Simulation summary

| Compound | Space group | Case | Method | Remark | Result |
|---|---|---|---|---|---|
| aqueous-phase reaction of H<sub>3</sub>PO<sub>4</sub>, aided by H<sub>3</sub>O⁺, with the silicon nitride model compound SiF<sub>3</sub>-NHSiH<sub>3</sub> to break the Si–N bond | - | reactants plus 3 explicit H2O, preformed etchant complex conc. 1 M, associative mechanism, alt. to lowest path found | ωB97M-V/C-PCM//B3LYP-D4 | this method missed its lab check; ωB97M-V's Si-N barriers are far below those from measured etch rates | Δ‡G at 25 °C (greatest increase from the reactants or any preceding local minimum) 69.5 kJ/mol |
| the reactant complex of the gas-phase reaction C6H5NH2 + cyclo[OSiH2OSiH2] → C6H5NHSiH2OSiH2OH | - | singlet; second reactant: a molecular model of a siloxane ring of two Si; surface modeled: silica | ωB97X-D3(BJ) | - | entropy relative to the separated reactants at 298 K and 1 bar -163.2 J/(mol K); net charge of the first reactant fragment from Hirshfeld population analysis 0.27 e |
| low-density non-crystalline InGaZnO<sub>4</sub> (mass density 4.75 g/cm³) | - | Ga atom (neighbours O at 1.81, 1.85 and 1.87 Å; H at 1.60 Å; nearest metal Zn at 2.84 Å; 1.6 Å from the defect) at an O vacancy holding one H (charge -1; as H on metal; the missing O was bonded to 2 In and 1 Ga; nearest metals Ga at 1.8 Å, In at 2.2 Å, Zn at 2.7 Å, Ga at 3.0 Å and In at 3.2 Å) | r2SCAN | not checked against measurements; a learned potential made the glass; it may ionize in a larger cell; metals trap two of the electrons, and in HSE06 such forms are almost never as stable as charge +1; without the cell's charged background, about 0.2 eV higher per unit of positive charge; with the core hole its sign may differ | initial-state Ga 1s core-level binding energy shift relative to the Ga average in the defect-free film 0.21 eV; initial-state Ga 1s core-level binding energy shift relative to the same atom in the defect-free structure 0.24 eV |
| H at an interstitial site in a-In<sub>2</sub>O<sub>3</sub> | - | mean across samples, E<sub>F</sub> at CBM, reservoir ½H<sub>2</sub> | HISS | a learned potential made the glass; the activation energy is too high, to judge by measurements | formation energy of the most stable site plus percolation barrier for migration, charge +1 0.06 eV |
| α-cristobalite SiO2(101) with 4.9 single silanols per nm² | - | W atom (in C8H19N2OW; bonded to 2 N and O, and to O of the surface) of the adsorbed product of the step O-W(NtBu)2(NMe2)* + H2O → O-W(NtBu)2(OH)* + HNMe2 (earlier: W(NtBu)2(NMe2)2 binds at O-H and loses NMe2 as HNMe2), coverage 0.61 per nm² | r2SCAN+rVV10 | the product may have lower forms | d<sub>min</sub>(W–N) 1.75 angstrom; largest bond length d(W–N) 1.76 angstrom; bond distance R(W–O) 1.92 angstrom; length of the W-O bond to the substrate 1.89 angstrom; height along the surface normal, measured from the adsorbate-free slab's topmost heavy atom 1.4 angstrom |
| wurtzite AlN | P63mc | Si on Al's site next to a vacancy of Al, charge -1, C1 symmetry, atom: the defect's Si, with 4 N as neighbours | r2SCAN | - | single-atom spring constant k<sub>max</sub> along the stiffest direction with all other atoms clamped 41.3 eV/Å²; on-site IFC (intermediate axis, other atoms fixed) 28.4 eV/Å²; on-site force constant along the softest direction (all other atoms fixed) 26.4 eV/Å² |
| Sr<sub>3</sub>Al<sub>2</sub>Ge<sub>2</sub> | Immm, orthorhombic | lattice parameters a < b < c | r2SCAN | - | a-axis length 4.235 angstrom; unit cell dimension b 4.868 angstrom; lattice parameter c 19.238 angstrom |
| monolayer MoS2, after adsorbing 11.5 H per nm² | - | 1.40 nm² cell | r2SCAN+rVV10 | a rebuilt layer, which a real surface needn't reach | vacuum level offset between the modified and unmodified surfaces (modified minus unmodified), referenced to the bulk-like region of the slab -0.40 eV |
| zinc telluride | - | interstitial Cu atom | HSE06 | a lower state may be missing; the guest may have taken a host atom's site; a further charge may be stable; this method missed its lab check | lower limit of the stable charge states -1 e |
| monoclinic hafnia | P2<sub>1</sub>/c, monoclinic | S on the O site, O site type: 3 × Hf at mean 2.08 Å, spin polarization 1 μB at q = +3 and 0 μB at q = +2 | HISS | it has rearranged away from the named sites; one charge is never the lowest (negative U) | ΔQ (+3/+2) 5.08 amu^½ Å; maximum ionic displacement between the +3 and +2 charge states 0.46 angstrom |
| (110) surface of niobium carrying 3.3 F per nm² on the terrace | - | etch step *NbO + *F → NbOF(g) (the Nb is an adatom, and takes F from the terrace), simulation cell with a 1.23 nm² cross-section parallel to the surface | rev-vdW-DF2//r2SCAN+rVV10 | not checked against measurements; the open-shell product is less sure | E<sub>des</sub> of the gaseous product 4.80 eV; E<sub>des</sub> of the product from its lowest-energy adsorbed state found 5.22 eV |
| amorphous In-Ga-Zn oxide (In:Ga:Zn = 1:1:4) | - | Zn atom (with a share of the trapped electrons; neighbours O at 1.91, 1.99 and 2.10 Å; nearest metal Zn at 2.42 Å; 1.83 Å from the defect) at an O vacancy (charge 0; the missing O was bonded to 1 In and 3 Zn; nearest metals Zn at 1.5 Å, Zn at 1.7 Å, Zn at 1.8 Å, In at 2.3 Å and Zn at 3.3 Å) | HSE06 ΔSCF on r2SCAN geometries | not checked against measurements; a learned potential made the glass | ΔBE(Zn 2p) relative to the Zn mean in the defect-free film 0.16 eV |